{"formula": "orthorhombic Mo₂V(110) slab", "sg": "#63", "case": "12.0 Å film", "xc": "GAM", "remark": "doubtful: it includes the strain energy of another functional's geometry", "γ_surf [J/m2]": 3.98}
{"formula": "trigonal Cl₆KLiMn(112̄0) slab", "sg": "#149", "case": "6.2 Å film", "xc": "DFT-PBEsol", "γ_surf [J/m2]": 0.26}
{"formula": "Au3In3BiSb2", "sg": "P3m1", "case": "(11-20) surface, 9.3 Å film", "xc": "DFT (r2SCAN)", "remark": "doubtful: it includes the strain energy of another functional's geometry", "γ_surf [J/m2]": 0.41}
{"formula": "monoclinic BMg₂(010) slab", "sg": "#12", "case": "9.4 Å film", "xc": "PET-OMAD-S (machine-learned potential)", "γ_surf [J/m2]": 1.19}
{"formula": "Fe4Co3", "sg": "I4/mmm", "case": "(001) surface, 9.8 Å film", "xc": "DFT-PBEsol", "γ_surf [J/m2]": 3.01}
{"formula": "cubic FeSi₂(110) slab", "sg": "#225", "case": "9.4 Å film", "xc": "DFT (r2SCAN)", "γ_surf [J/m2]": 1.66}
{"formula": "tetragonal Ir₂PuSi₂(100) slab", "sg": "#129", "case": "4.1 Å film", "xc": "DFT-PBEsol", "remark": "not the ground state", "γ_surf [J/m2]": 1.87}
{"formula": "CaMg5P4", "sg": "P-3m1", "case": "(11-20) surface, 6.3 Å film", "xc": "DFT-PBEsol", "γ_surf [J/m2]": 1.02}